Simulation summary

## Al8P4As3Sb (space group P3m1), -1.5% uniaxial strain along [11-20]
r²SCAN results
strain energy: 1.975 meV atom⁻¹
longitudinal stress in uniaxial tension (+) or compression (−): -1.894 GPa